Q: What does spin-polarised G₀W₀@r2SCAN (with r2SCAN+U's spin-orbit coupling added) give for orthorhombic YMoO3 (space group Pnma, no. 62) (start: r²SCAN)?
A: The spin–orbit-corrected G₀W₀(r²SCAN) bandgap is 2.42 eV, the CBM exchange splitting Δ_ex (G₀W₀/r²SCAN + SOC) is 0.00 eV and the onset of unoccupied d states measured from the conduction band bottom (G0W0+SOC, r2SCAN starting point) is 0.00 eV.

Task: estimate the RPBE result for zinc blende beryllium selenide (110).
Answer: ΔE_H (RPBE) 1.75 eV

Task: estimate the r2SCAN result for hexagonal GdZnIn (11-24) (space group P6_3/mmc, no. 194).
Answer: vacuum work function 3.60 eV

Q: What does r2SCANh give for BiGa3Nb12O36 (space group Cm)?
A: The calculated bandgap is 3.59 eV.